DFT results

Compound	Space group	System	Theory	Result
NbRh2Ru4Ta	P4/mmm	-	DFT-PBEsol	lowest optical phonon at the zone centre (negative if imaginary) 117.4 cm⁻¹; resistivity from phonons at 300 K (in the basal plane) 11.77 μΩ cm; resistivity from phonons at 300 K (along c) 12.07 μΩ cm; electron-phonon coupling constant λ 0.549; electrons' mean free path at 300 K 6.726 nm
In3PtSn8	Pm-3m	-	DFT-HSE06	lowest optical phonon at the zone centre (negative if imaginary) 45.10 cm⁻¹
Al3B2Ga2P7	R3m	with the lattice vectors of B2Ga2Al3As7	DFT-r2SCAN	lowest optical phonon at the zone centre (negative if imaginary) 54.83 cm⁻¹
C2N4Si	Pn-3m	-	vdW-DF3-opt2	lowest optical phonon at the zone centre (negative if imaginary) -91.04 cm⁻¹
Bi2O6PbSn	R3	-	DFT-r2SCAN	lowest optical phonon at the zone centre (negative if imaginary) 69.95 cm⁻¹
Cu2SnZr	P6_3/mmc	-	MACE-MPA-0 (machine-learned potential)	lowest optical phonon at the zone centre (negative if imaginary) 85.28 cm⁻¹
LiPd2Sn	Fm-3m	with the lattice vectors of ZrPd2Sn	DFT (LDA)	lowest optical phonon at the zone centre (negative if imaginary) 66.63 cm⁻¹
AuMg4Rh	P4/mmm	-	DFT-PBEsol	lowest optical phonon at the zone centre (negative if imaginary) 53.17 cm⁻¹